DFT results

SrNi₂Sn (space group Pmma) was studied in r2SCAN, where its density of states at the Fermi level with spin-orbit coupling equals 0.78 per eV per atom.
Ca3Ga3Al (space group C2/m) was studied in r2SCAN, where its DOS at E_F equals 0.50 per eV per atom.
Within r2SCAN, Cs₂AgCdF₆ (space group I4/mmm) is found to have a distance between the nearest silver and fluorine atoms of 2.12 Å, a distance between the nearest cadmium and fluorine atoms of 2.15 Å and a distance between the nearest cesium and fluorine atoms of 3.11 Å.
Sc₃Mg (space group P6₃/mmc) was studied in r2SCAN, where its real part of the relative permittivity at 633 nm equals 0.13 and its imaginary relative permittivity (2nk) at 633 nm equals 14.
Within r2SCAN, Nb5B2As (space group I4/mcm) is found to have a DOS at E_F of 0.25 per eV per atom.
Sc₂Br₂Cl (space group C2/m) was studied in r2SCAN+rVV10, where its distance between the nearest scandium and chlorine atoms equals 2.49 Å and its distance between the nearest scandium and bromine atoms equals 2.64 Å.
Within r2SCAN shifted to the HSE06 gap, KAg₃Mn(CN)₆ (space group P312) is found to have a real part of the refractive index at 589 nm with the electric field perpendicular to c of 1.78 and a refractive index at 589 nm for light polarized along c of 1.89.
BaSrMnWO₆ (space group F4̄3m) was studied in r2SCAN+U, where its mean Mn spin magnetic moment including the spin polarization it induces equals 5 μ_B.
C₂H₅Cu₂N₅O₅S (space group P2₁/c) was studied in r2SCAN+rVV10, where its K/μ equals 2.10, its speed of sound (longitudinal) equals 4.53 km/s, its shear wave velocity equals 2.44 km/s, its Debye velocity equals 2.73 km/s, its characteristic Debye temperature Θ equals 385 K and its lower limit of lattice thermal conductivity equals 1.2 W/mK.
Ti₃VN (space group Pm3̄m) was studied in r2SCAN, where its formation enthalpy equals -0.80 eV/atom.
Within r2SCAN, TiPd₆Au₂ (space group Fmmm) is found to have a n(Ti 3d) per atom summed over filled states of 2.6, an occupied Ti 3d band center relative to the Fermi level of -2.73 eV, a n(Pd 4d) per atom summed over filled states of 9.3, an occupied Pd 4d band center relative to the Fermi level of -2.63 eV, a n(Au 5d) per atom summed over filled states of 9.6 and an occupied Au 5d band center relative to the Fermi level of -4.65 eV.
Within r2SCAN, DyCoSn2 (space group P-1) is found to have a plasma frequency of 1.95 eV, a root mean square (RMS) electron velocity on the Fermi surface of 3.44 ×10⁵ m/s, an electrical resistivity times electron MFP of 47.8 ×10⁻¹⁶ Ω m², a smallest intraband plasma frequency of 1.24 eV, a largest principal value of ω_p of 2.44 eV and a ρλ product along the best axis of 32.2 ×10⁻¹⁶ Ω m².